rev-vdW-DF2 predicts that the surface dissociation step C2H4(ad) → 2 CH2(ad) on Ti5Si3(0001), Si/Ti termination (remark: not checked against measurements; the program warned about an electronic state) has a reaction energy with each species adsorbed separately of -0.51 eV.